Simulation summary

1. CaY4S7 (Cm): DFT (r2SCAN) Fröhlich coupling constant α for electrons 2.26, electron-polaron binding energy Eb 69 meV, polaron mass for electrons 1.0 m0, Fröhlich polaron coupling constant for holes 2.41, hole polaron binding energy 79 meV, m_pol (holes) 1.5 m0
2. Cs3AlO3 (P21/c): DFT (r2SCAN) Fröhlich coupling constant α for electrons 3.70, electron-polaron binding energy Eb 115 meV, polaron mass for electrons 1.1 m0, Fröhlich polaron coupling constant for holes 22.2, mean polar LO phonon energy 29 meV
3. tetragonal Ag2Cu2TiS4 (#121): DFT (r2SCAN) Fröhlich coupling constant α for electrons 0.624, electron-polaron binding energy Eb 17 meV, polaron mass for electrons 1.4 m0, Fröhlich polaron coupling constant for holes 0.624, hole polaron binding energy 16 meV, m_pol (holes) 1.3 m0
4. cubic rubidium auride (#221): DFT (r2SCAN) Fröhlich coupling constant α for electrons 1.29, electron-polaron binding energy Eb 15 meV, polaron mass for electrons 0.34 m0, Fröhlich polaron coupling constant for holes 1.01, hole polaron binding energy 11 meV, m_pol (holes) 0.22 m0
5. orthorhombic Rb2Ni3S4 (#69): DFT (r2SCAN) Fröhlich coupling constant α for electrons 1.94, electron-polaron binding energy Eb 26 meV, polaron mass for electrons 1.7 m0, Fröhlich polaron coupling constant for holes 3.13, hole polaron binding energy 42 meV, m_pol (holes) 4.7 m0
6. Ca3SeF3 (R-3): DFT (r2SCAN) Fröhlich coupling constant α for electrons 3.57, electron-polaron binding energy Eb 153 meV, polaron mass for electrons 4.9 m0, Fröhlich polaron coupling constant for holes 5.99, mean polar LO phonon energy 40 meV
7. orthorhombic Ca3In2P4 (#58): DFT (r2SCAN) Fröhlich coupling constant α for electrons 0.967, electron-polaron binding energy Eb 30 meV, polaron mass for electrons 0.48 m0, Fröhlich polaron coupling constant for holes 0.730, hole polaron binding energy 24 meV, m_pol (holes) 0.36 m0
8. monoclinic C6H4CdN4S2 (#11): r2SCAN+rVV10 and r2SCAN Fröhlich coupling constant α for electrons 6.94, mean polar LO phonon energy 22 meV
9. tetragonal ZnInAlTe4 (#82): r2SCAN+rVV10 and r2SCAN Fröhlich coupling constant α for electrons 0.431, electron-polaron binding energy Eb 10 meV, polaron mass for electrons 0.33 m0, Fröhlich polaron coupling constant for holes 0.529, hole polaron binding energy 13 meV, m_pol (holes) 0.51 m0
10. NaCdSbS3 (C2/c): DFT (r2SCAN) Fröhlich coupling constant α for electrons 1.39, electron-polaron binding energy Eb 40 meV, polaron mass for electrons 0.64 m0, Fröhlich polaron coupling constant for holes 2.28, hole polaron binding energy 66 meV, m_pol (holes) 2.1 m0
11. monoclinic SrAgScS3 (#11): DFT (r2SCAN) Fröhlich coupling constant α for electrons 1.58, electron-polaron binding energy Eb 57 meV, polaron mass for electrons 0.80 m0, Fröhlich polaron coupling constant for holes 1.97, hole polaron binding energy 70 meV, m_pol (holes) 1.3 m0
12. monoclinic SnO(SO4) (#15): DFT (r2SCAN) Fröhlich coupling constant α for electrons 2.77, electron-polaron binding energy Eb 166 meV, polaron mass for electrons 1.1 m0, mean polar LO phonon energy 58 meV